{"formula": "monoclinic Pt8Si2B", "sg": "C2/m", "xc": "r²SCAN", "average interband contribution to Im(ε) in the 800–2500 nm range": 38}